Calculated properties

compound  symmetry  functional  atomic volume [A^3/atom]
calcium magnesium oxide (CaMgO₂)  #85  r2SCAN  12.0
AuP₂  #15  r2SCAN+rVV10  18.4
Sc₂Te₂Se  #36  r2SCAN+rVV10  27.7
TiTa₃N₆  #14  r2SCAN  10.7
LiYVO₄  #113  r2SCAN+U  11.1
YInHfTe₅  #11  r2SCAN+rVV10  34.0
Zr₂Ge  #70  r2SCAN  20.1
Ru₃Rh  #221  r2SCAN  13.6
TiMoC₂  #194  PBEsol  9.9
GeSbSe₄  #12  r2SCAN+rVV10  31.4
Co₆RhPt  #225  r2SCAN  12.1
SiNI  #29  r2SCAN  21.6